Simulation summary

GGA-PBEsol predicts that a (11-20)-oriented surface of ordered In0.5Ga0.5P (P3m1, #156) (8.0 Å slab) has an electron affinity of 3.81 eV. GGA-PBE predicts that a neutral Ge vacancy (next to 1 Ge and 3 Si) in Ge2Si (Cm) (30-atom cell) (remark: doubtful) has a net spin moment of the cell of 0.366 μB and a largest spin moment on one atom of 0.060 μB. PET-OMAD-S (machine-learned potential) predicts that a S-on-P substitution (SP) in BaIr2P2 (I4/mmm, #139) (1 in every 10 substituted) has a substitution energy of 0.80 eV. GGA-PBE predicts that a (100)-oriented surface of GeSc2Te4 (I-4m2, #119) (8.7 Å slab) (remark: doubtful: it includes the strain energy of another functional's geometry) has a surface energy of 0.24 J/m2. r²SCAN gives a (100)-oriented surface of lithium metagermanate (Cmc21, #36) (14.5 Å slab) an ionization potential of 6.47 eV. In the lab, InSb (zincblende, F-43m) shows an electron affinity of 4.59 eV (298 K). GGA-PBEsol predicts that a (001)-oriented surface of indium antimonide (Pa-3, #205) (4.0 Å slab) has an electron affinity of 3.78 eV. GGA-PBE predicts that the (0001) surface of WRh3 (P63/mmc) (10.8 Å film) has a surface energy of 2.56 J/m2. GGA-PBE predicts that ordered Hf0.5Zr0.5GeO4 (I-4m2, #119) has a formation energy of -2.57 eV/atom. As measured, BaO2 (I4/mmm) has a = 3.806, c = 6.841 Å (C11) and a density of 5.43 g/cm³ (tetragonal). GGA-PBE gives tetragonal barium peroxide a lattice constant a of 3.850 Å, a lattice constant c of 6.966 Å, a density of 5.447 g/cm³, a mean distance to the nearest neighbour of 1.912 Å and a shortest distance between two atoms of 1.501 Å. PW91 gives NdNi2Si2 (I4/mmm, #139) a magnetic moment of 0.68 μB/atom. LDA gives a sheet of As2Se2S an electron effective mass of 0.77 m_e. GGA-PBE gives a film with its surfaces parallel to the (111) planes of LaIn3 (around 8 angstroms thick, outermost indium swapped out for lead) a density of states within about 0.2 eV of the Fermi level of 0.503 states/eV per atom.